DFT results

## amorphous InGaZnO4, In atom (bonded to 5 O; 3.70 Å from the defect) at an O vacancy (charge +2; the missing O was bonded to 1 In and 2 Zn; nearest metals In at 2.2 Å, Zn at 2.4 Å, Zn at 2.5 Å, Ga at 2.7 Å and Ga at 2.8 Å)
r²SCAN results
remark: not checked against measurements; a learned potential made the glass; without the cell's charged background, about 0.2 eV higher per unit of positive charge; with the core hole its sign may differ
In 1s binding energy shift without final-state effects, relative to the In average in the defect-free film: 0.36 eV
initial-state contribution to the In 1s binding energy shift, referenced to the same atom with no defect present: 0.29 eV

## SiBr4/hydroxylated α-Al2O3(0001), bridging OH density 15.3 nm⁻², intact molecule, surface coverage 0.73 nm^-2
HSE06-D3//r2SCAN+rVV10 results
remark: not checked against measurements
electronic adsorption energy ΔE_ads, exothermic negative: -0.70 eV

## α-cristobalite SiO2 cut along the (101) plane and hydroxylated to 4.9 Q³ Si–OH groups per nm², etch step (*O)SiF3 + CF4(g) → *OCF3 + SiF4(g) (CF4 breaking the last Si-O back bond; once the site has reacted with 2 HF), 1.63 nm² surface cell
r2SCAN+rVV10 results
length of the newly formed O–C bond in the product: 1.33 Å

## adsorbed AlH3Cl on Al/Rh-terminated RhAl(110)
r2SCAN+rVV10//rev-vdW-DF2 results
remark: the same calculation in rev-vdW-DF2 missed its lab check
formation energy referenced to solid Al and gas-phase HCl and H2: -3.74 eV

## β-Si3N4(0001) with 6.0 Si-H and 6.0 NH per nm², recoil ejection of H from the surface, 4.375 eV H recoil perpendicular to and away from the surface, outermost site, 1 H–Si surface bond, cell area 1.50 nm², 0 K, one run
r2SCAN molecular dynamics results
ΔE_pot at 1.94 fs: 1.00 eV
ΔE_pot at 4.3 fs: 2.41 eV
ΔE_pot at 7.55 fs: 3.35 eV
ΔE_pot at 11.97 fs: 3.76 eV
ΔE_pot at 17.65 fs: 3.97 eV

## a-HfO2 (6.7 OH/nm²), reaction O-H* + MoO2Cl2 → O-MoO2Cl* + HCl at a full inhibitor layer of trimethoxy(propyl)silane (bound by Si(nPr)(OMe)3 + H* → SiC5H13O2* + CH4O; 2.5 per nm²), 1.19 nm² supercell
rev-vdW-DF2//r2SCAN+rVV10 results
remark: not checked against measurements; one patch of a glass that a learned potential made; other bonds change too
reaction energy to the fully separated products, referenced to the separated reactants: 0.19 eV

## gaseous V(OMe)4, name: tetramethoxovanadium
ωB97M-V//ωB97X-D3(BJ) results
remark: not checked against measurements
vertical ionization potential: 7.79 eV
adiabatic ionization potential: 7.08 eV
E(neutral) − E(anion) with both at the neutral equilibrium geometry: 0.46 eV
adiabatic EA: 1.41 eV
negative-ion vertical detachment energy: 2.17 eV

## amorphous In-Ga-Zn oxide (In:Ga:Zn = 3:1:1), O atom (neighbours Ga at 1.87 Å (which has 4 O), In at 2.20 Å (5 O), In at 2.26 Å (3 O), In at 2.43 Å (6 O); 3.08 Å from the defect) at an O vacancy (charge 0; the missing O was bonded to 2 In and 1 Zn; nearest metals In at 1.3 Å, In at 2.2 Å, Zn at 2.8 Å, Ga at 3.2 Å and In at 3.5 Å)
r2SCAN ΔSCF results
remark: not checked against measurements; a learned potential made the glass; includes a lasting rearrangement of the glass
ΔBE(O 1s) relative to the O mean in the defect-free film: 0.57 eV

## the gas-phase dissociative electron attachment e⁻ + WF5(SMe) → WF4(SMe)⁻ + F
B2GP-PLYP-D3(BJ)//ωB97X-D3(BJ) results
remark: not checked against measurements; a ground state's spin is unsure
thermodynamic threshold energy at 0 K: 2.47 eV

## elementary step Ru(acac)(CO)2* → Ru(CO)2* + acac* over Ru(0001), acac: acetylacetonate
rev-vdW-DF2 results
remark: this method puts whole depositions too far uphill
reaction energy relative to isolated adsorbed species, without coadsorbate interactions: 0.09 eV

## wurtzite GaN [P63mc], vacancy of N, net spin 1 μB at charge +2 and 0 μB at charge +1
HISS results
remark: one charge is never the lowest (negative U)
ΔQ (+2/+1): 3.56 amu^½ Å
maximum atomic displacement between charge states +2 and +1: 0.22 Å

## interstitial F in a stack of monoclinic HfO2(010) between TiN(001) electrodes, 9.2 Å from the electrode's outer plane at interface 1, in the monoclinic HfO2, 9.4×10¹³ per cm²
HSE06 results
remark: one site in one model; the defect moves or rebonds away from this site; includes a wider rearrangement of the stack; only one void was searched; not checked against measurements
formation energy with E_F at the electrode Fermi level, relative to F2 molecules: -3.09 eV

## reaction ZrCl(NH2)2⁺(g) → ZrCl(NH2)⁺(g) + NH2(g)
ωB97M-V//ωB97X-D3(BJ) results
remark: not checked against measurements
dissociation energy D_0: 4.66 eV

## hydroxylated anatase TiO2(001), with 4.7 terminal OH per nm², surface Ti atom (bonded to 5 O, and to O of the adsorbate; 1.6 Å below the adsorbate-free surface's top heavy atom) beside intact adsorbed iPrOH, coverage 0.78 per nm²
PBEsol ΔSCF on r2SCAN+rVV10 geometries results
remark: the real surface's full reconstruction is left out; less sure for a transition metal in a compound
Ti 2p3/2 chemical shift referenced to the substrate's own Ti 2p3/2 line: 0.02 eV

## SiCl(CH3)3 + Si2H6 → SiH(CH3)3 + SiH3SiH2Cl (gas-phase ligand exchange)
ωB97X-D3(BJ) results
molar reaction entropy Δ_rS at T = 298 K and p = 1 bar: 16.6 J/(mol K)
ΔZPE of reaction: 2.3 kJ mol⁻¹

## amorphous In-Zn oxide (In:Zn = 1:3), O atom (neighbours Zn at 1.93 Å (which has 4 O), Zn at 1.96 Å (4 O), Zn at 2.00 Å (4 O), In at 2.26 Å (6 O)), defect-free, quenched sample 3, 1 eV broadening, energy scale calibrated to ZnO's measured peak
r2SCAN with a full core hole results
remark: not checked against measurements; a learned potential made the glass
O K-edge absorption cross section at the 1st of 3 peaks: 1.20 Mb
cross section at the 2nd of 3 maxima in the O K-edge NEXAFS: 0.82 Mb
photoabsorption cross-section σ at the 3rd of 3 O K-edge peaks: 0.65 Mb

## C [Fd-3m], Ge at a substitutional site, electrically neutral
HSE06 results
onsite force constant Φ_ii of the germanium atom along any direction: 55.0 eV/Å²

## La4Pb3 [I-43d], relaxed using the r2SCAN functional
r2SCAN + Boltzmann transport with a constant relaxation time results
remark: this method missed its lab check on Hall coefficients for a constant mean free path; its Fermi surface is small, so slight doping could change this greatly; it has a gap, or nearly one, in some functional, so may be no metal; the mean Hall coefficient's sign depends on the scattering that is assumed
295 K ordinary Hall coeff. (low field, − for electrons, + for holes): 560 ×10⁻¹⁰ m³/C

## OSG (SiCOH) with a Si-CH2-Si to Si-O-Si ratio of 1:3 (Si32C16O48H32 cell), reaction Si-C + NH3 → Si-NH2 + H-C of one molecule with one Si-C bond, after the molecule has cleaved one typical 1.85 Å bond between the attacked Si center with 2 O and 2 C ligands and a leaving C connected to 2 H and 2 Si at 110, 110 and 111 degrees to that bond
r2SCAN+rVV10 results
remark: the glass is a bond-switching model
Si···C separation of the attacked centre and the leaving atom: 3.58 Å
internuclear distance r between the attacked silicon and the nitrogen of the attacking molecule: 1.70 Å
separation of the migrating hydrogen from the molecule-derived nitrogen: 2.33 Å
C(leaving)–H(transferred) distance: 1.08 Å

## NiSi2 [Fm-3m], interstitial O, in the lowest form on its migration path
RPBE results
remark: not checked against measurements
defect relaxation volume: 13.0 Å3

## O vacancy near the interface of nitrided SiO2 on Si(001), 5.0 Å into the amorphous SiO2 from interface 1, total charge 0, reaction: Si-Si + H2 → Si-H + H-Si
RPBE results
remark: one path at one site in one model; not checked against measurements
E_a,fwd: 2.57 eV
back-reaction barrier, E_b,rev: 1.90 eV
energy of the final state relative to the initial state: 0.67 eV

## Mg dissolved interstitially in amorphous silicon nitride SiN:H with 20% H, total cell charge 0, mean over cells of the lowest-energy site
r²SCAN results
remark: not checked against measurements; the glass is a bond-switching model; the guest binds to a flaw of the glass in some cells
dissolution energy relative to bulk Mg: -0.90 eV
solution energy relative to a free magnesium atom: -2.61 eV

## gas-phase dissociative electron attachment e⁻ + TiCl2(NEt2) → TiCl2 + NEt2⁻
B2GP-PLYP-D3(BJ)//ωB97X-D3(BJ) results
remark: not checked against measurements
thermodynamic threshold energy at 0 K: 2.85 eV

## S substituting for Mo at the coincidence interface of tetragonal MoSi2(110) with Si-terminated 3C-SiC(111), area per solute 0.71 nm², supercell with 4:9 surface cells, rotation angle 0.1°, in-plane strains in SiC of -2% and -2.3%
RPBE results
remark: not checked against measurements; an idealized interface, with no sites tried inside the SiC; the solute relaxes over 1 Å off that site
lowest segregation energy, referenced to a substitutional site in bulk MoSi2 (negative values favour segregation): -3.66 eV

## Al in place of W in the W(110)/HfO2 (amorphous)/W(110) heterostructure with a surplus of 6.2 O per nm², electrode termination layer at interface 1, bonded to 2 O and 6 W atoms, sheet density 8.8×10¹³/cm²
LAK results
remark: one site in one model
aluminum Bader charge: 1.90 e

## Hf(NEt2)4 adsorbed on Si(100)-(2×1), with one H on each dimer atom, intact molecule, surface coverage 0.42 nm^-2
r2SCAN+rVV10 results
remark: not checked against measurements
electronic adsorption energy ΔE_ads, exothermic negative: -0.77 eV

## AlH3(N(CH3)3) surface species on Cu(111)
rev-vdW-DF2 results
remark: this method missed its lab check
adsorbate binding energy (negative = attractive): -1.56 eV
ΔE_f [Al(s), CH4(g), NH3(g), H2(g) reference]: 1.05 eV

## Al-terminated θ-CuAl2(110) with 8.0 N atoms per nm², deposited at random and annealed, mean of 2 samples, cut with its top layer 1.35 Å above the next (Al) layer, termination variant 1, 163 Å² surface cell
r2SCAN + Boltzmann transport results
remark: this method missed its lab check on pure metals
degree of diffuse electron scattering, 1 - p (0 when purely specular): 0.919
one surface's contribution to (ρ − ρ_0)d in a thick film, averaged over all current directions: 12.03 μΩ cm nm
resistivity increase due to surface scattering times film thickness, per surface, for thick films carrying current along [001]: 11.23 μΩ cm nm
resistivity increase due to surface scattering times film thickness, per surface, for thick films carrying current along [1-10]: 12.83 μΩ cm nm

## gas-phase ion-pair formation e⁻ + GeMeF2 → GeF2⁻ + CH3⁺ + e⁻
B2GP-PLYP-D3(BJ)//ωB97X-D3(BJ) results
remark: not checked against measurements
thermodynamic threshold energy at 0 K: 10.04 eV

## SiC [P63mc], interstitial Li at the double Shockley stacking fault (6,2) on (0001), 4H structure, stacking in Zhdanov notation toward the Si-polar face, net charge +1, ΔE = E(site) − E(most stable bulk site on the polar fault's lower-energy side)
r2SCAN (VASP) results
remark: not checked against measurements; uncertain by about 0.01 eV from the potential step across the fault
site energy at 4.7 Å from the fault center toward the anion face, next to 4 C: 0.013 eV
relative defect energy ΔE at a site with 4 silicon and 6 carbon neighbours, 4.7 Å from the fault mid-plane on the cation-face side: 1.646 eV
site energy at 12.4 Å from the fault center toward the anion face, next to 3 C: 0.186 eV
defect site energy at a distance of 12.7 Å from the central plane of the fault in the cation-face direction (coordination: 3 C): 0.444 eV
relative defect energy ΔE at a site with 4 silicon and 6 carbon neighbours, 14.8 Å from the fault mid-plane on the cation-face side: 1.645 eV

## AlN(0001), with three F for every four top Al atoms, reaction AlCl* + F* + HCl(g) → AlCl2* + HF(g) at a top Al atom (originally bonded to 3 N and 3 F), 1.33 nm² cell
RPBE//r2SCAN+rVV10 results
remark: not checked against measurements; the polar slab has an unscreened field
reaction energy of the ligand uptake step: 0.07 eV

## H⁺ release from aqueous [In(C2H6O7P2)(H2O)4]⁺ to form dissolved [In(C2H6O7P2)(OH)(H2O)3], ligand, in any protonation state: 1-hydroxyethane-1,1-diphosphonate
ωB97M-V/C-PCM//B3LYP-D4 with no outer waters and a literature proton hydration energy results
remark: the same calculation in ωB97M-V/SMD missed its lab check
−log K_a at 25 °C: -0.8